Calculated properties

HfTe2 [P-3m1] | PBEsol | formation energy per atom: -0.81 eV per atom
TiV2NbO8 [Pm], +3% uniaxial strain along [001], other dimensions held | PBEsol | computed E_gap: 0.00 eV
Ir5B4 [P63/mmc] | PET-OMat-S (machine-learned potential) | mean atomic volume: 11.3 Å³/atom
Al3InEu [Imma] | PBE+U | unit-cell edge length a: 4.487 Å | unit-cell parameter b: 6.916 Å | cell length c: 14.38 Å